DFT results

Q: What does r²SCAN+U give for Sr2Y4Cu2Fe2O13 (space group C2/c)?
A: The nearest neighbours (Fe–O) is 1.85 Å, the nearest neighbours (Cu–O) is 1.97 Å, the nearest neighbours (Y–O) is 2.25 Å and the nearest neighbours (Sr–O) is 2.66 Å.